Calculated properties

Task: estimate the r2SCAN result for Si2GeO6 (C2).
Answer: SiO2–GeO2 mixing energy (P3221 endmembers as reference) 10.22 meV atom⁻¹